{"compound": "4H-SiC", "space_group": "P63mc", "system": "Hf on Si's site, 4H polytype, quasi-cubic (k) Si site, neutral, 1e20 defects/cm³, averaged over directions", "method": "PBEsol (partly with r2SCAN force constants) + T-matrix and Boltzmann transport", "remark": "the same calculation in r2SCAN missed its lab check; from a small supercell, whose images affect the defect strongly", "lattice thermal conductivity κL at 200 K [W/(m·K)]": 169, "lattice thermal conductivity κL at 400 K [W/(m·K)]": 103, "lattice thermal conductivity κL at 600 K [W/(m·K)]": 76.1}
{"compound": "the reaction CH3CH2CH3* → CH3CH2CH2* + H* on N-terminated ε-TaN(10-11)", "method": "r2SCAN+rVV10//rev-vdW-DF2", "remark": "not checked against measurements", "reaction energy with each species adsorbed separately [eV]": -1.07}